r2SCAN+rVV10 predicts that TaMo4S10 (space group No. 1) has a ρλ along the worst axis of 72.7 ×10⁻¹⁶ Ω m². r²SCAN predicts that TlH2AsO4 (space group No. 43) has an electron effective mass along c of 0.84 m0, an electron effective mass along the a axis of 1.4 m0 and an electron m* (∥ b) of 1.8 m0.